Simulation summary

Compound  Symmetry  Case  Method  Remark  Result  experiment
monoclinic Bi₄Y₂S₉  C2/m, monoclinic  -  r2SCAN+rVV10  -  calculated minimum vertical gap between the valence and conduction bands 2.08 eV; calculated band gap in the presence of spin-orbit coupling 1.31 eV  -
hexagonal GaFe₂  P6₂22, hexagonal  (0001) surface, slab: large  RPBE  -  DFT (RPBE) adsorption energy for O* -0.05 eV  -
monoclinic CoCu₁₁Sr₃RbO₁₆  Cm, monoclinic  -  DFT-HSE06  -  highest magnetic moment on any atom 1.75 μB; Js 0.18 T; lowest energy among non-FM spin configurations, referenced to FM -75 meV per magnetic atom  -
trigonal Pb₂Hg₂Zr₅C₂N₂  P-3m1, trigonal  -  DFT-r2SCAN  -  E_f -1.00 eV/atom  -
monoclinic Zn₇Hg₇GdLiSe₈S₈  Cm, monoclinic  -  r2SCAN+rVV10  -  crystallographic density Dx 6.24 g/cm^3; energy relative to competing phases 123 meV atom⁻¹; cohesive energy 2.83 eV/atom  -
tetragonal Pt₃Ba₃Li₃Cs  P4/nmm, tetragonal  (001) surface  r2SCAN+rVV10  -  γ_surf 0.08 J m-2  -
orthorhombic SnHfO₄  Pmmm, orthorhombic  (510) surface  DFT-r2SCAN  -  γ_surf 1.48 J m-2  -
SnSb2O6(OH)2  C2/m  -  r2SCAN+rVV10  -  bulk modulus 102 GPa  -
T2-Al₂MgC₂  P-3m1, trigonal  -  r2SCAN+rVV10  -  elastic shear modulus 103 GPa; elastic modulus (E) 249 GPa  -
AgCrO4  Cmcm  -  r2SCAN+U  -  elastic shear modulus 21 GPa; elastic modulus (E) 55 GPa  -
tetragonal GaCuSiSe₄  I-4, tetragonal  -  DFT-HSE06  -  calculated minimum vertical gap between the valence and conduction bands 1.78 eV; calculated band gap in the presence of spin-orbit coupling 1.67 eV; crystallographic density Dx 4.93 g/cm^3; energy relative to competing phases 45 meV atom⁻¹  GaCuSiSe4 (tetragonal): density = 4.74 g/cm³
orthorhombic perovskite calcium manganese oxide  -  -  DFT-HSE06  -  magnetic moment 0.00 μB/atom  -
MgNi2O4  Pmma  (012) surface  PET-MAD, on structures that it relaxed and DFT didn't  on (012), C next to Ni, H to O  MLIP energy of adjacent coadsorbed CH₄ fragments (MLIP-relaxed structures) -0.63 eV  -
TiTaMo  Cm  (111) surface  DFT-r2SCAN  -  γ_surf 2.42 J m-2  -
ilmenite-type lithium metaarsenate  R-3, rhombohedral  -  r2SCAN+rVV10  -  elastic shear modulus 58 GPa; elastic modulus (E) 148 GPa  -
alpha-GaPO4  P3121  face: (0 1 2), atoms: as cut  a search for surface states (r2SCAN)  -  calculated total extent of surface states into the band gap 5.26 eV; calculated extension of filled surface states into the gap from the valence band edge 2.50 eV; calculated in-gap extent of unoccupied surface states below the bulk CBM 2.77 eV  -
cubic Sr₃BSbN₂  Pm-3m, cubic  -  r2SCAN+rVV10  -  average volume per atom 22.6 Å³/atom  -
cubic Sn₂Pd  Fm-3m, cubic  (100) surface  DFT-PBEsol  -  γ_surf 0.83 J m-2  -
monoclinic Pd₃La₄O₁₀  C2/m, monoclinic  -  DFT-r2SCAN  -  E_f -2.31 eV/atom  -
Zr7AgGa2  P4/mmm  (201) surface  DFT-r2SCAN  -  γ_surf 1.73 J m-2  -
orthorhombic AlRuLa  Pnma, orthorhombic  -  DFT-r2SCAN  -  crystallographic density Dx 7.16 g/cm^3; energy relative to competing phases 67 meV atom⁻¹; cohesive energy 5.11 eV/atom; D(EF) 0.56 per eV per atom  -
rhombohedral ScSbO₂  R-3m, rhombohedral  element: Sb  r2SCAN, calibrated  -  IS (121Sb) -5.89 mm/s  -
tetragonal ordered In₂Se₂.₅S₀.₅  I-4m2, tetragonal  copper in an interstitial position (Cuᵢ)  r2SCAN+rVV10  may include the filling of a band  binding energy Eb of one inserted Cu atom 0.01 eV  -
rhombohedral NiLa₂SiO₆  R-3, rhombohedral  -  DFT-r2SCAN  -  highest magnetic moment on any atom 1.66 μB; Js 0.00 T; lowest energy among non-FM spin configurations, referenced to FM -8 meV per magnetic atom  -